At the r2SCAN level, Ag_i near the a-Al2O3/a-InGaZn4O7 interface (d = 0.1 Å into a-InGaZn4O7 (interface 1), coordination 4 O for charge +3 and 4 O + 1 Zn for charge +1) (remark: one site in one model; the glass itself may hold the carrier; includes a wider rearrangement of the stack; the defect moves or rebonds away from this site; not converged with the cell's size; its depth differs with its charge) shows a transition level above valence band of amorphous InGaZn4O7 (+2/+1) of 0.20 eV.
According to HSE06, lanthanum on the hafnium site near the interface of a-HfO2 on a-InGaZn4O7 (0.8 Å deep in the a-HfO2 layer measured from interface 1, bonded to 5 O) (remark: one site in one model; involves a charge at which the stack's own anions bond to each other; this method missed its lab check) has a transition level above valence band of amorphous InGaZn4O7 (+1/-1) of 1.77 eV, a transition level below conduction band of amorphous InGaZn4O7 (+1/-1) of 0.71 eV, a transition level above valence band of amorphous HfO2 (+1/-1) of 1.49 eV and a transition level below conduction band of amorphous HfO2 (+1/-1) of 4.06 eV.